formula & symmetry & system & functional & theoretical Kane energy of the transition across the least direct gap [eV] \\
\hline
KTlCl2 & P4/mmm & gap: HSE06, wavelength: 589, thickness: 500 & r2SCAN+rVV10 & 2.01 \\
tetragonal ordered InAs$_{0.25}$P$_{0.75}$ & #121 & gap: G0W0, wavelength: 589, thickness: 500 & r2SCAN meta-GGA & 13.61 \\
tetragonal Li2 S4 Si1 Zn1 & #82 & gap: HSE06, wavelength: 1030, thickness: 500 & r2SCAN+rVV10 & 0.00 \\
LiBiF4 & I41/a & gap: HSE06, wavelength: 589, thickness: 500 & r2SCAN meta-GGA & 0.40 \\
monoclinic K1 Sb1 Se2 & #15 & gap: HSE06, wavelength: 589, thickness: 500 & r2SCAN+rVV10 & 0.37 \\
trigonal Au3 Cs1 S2 & #164 & gap: HSE06, wavelength: 1550, thickness: 500 & r2SCAN+rVV10 & 3.63 \\
PbSn3O8 & Pmn21 & gap: HSE06, wavelength: 450, thickness: 500 & r2SCAN+rVV10 & 0.00 \\
monoclinic Li2 Mg1 Se4 Sn1 & #7 & gap: HSE06, wavelength: 589, thickness: 500 & r2SCAN+rVV10 & 4.23 \\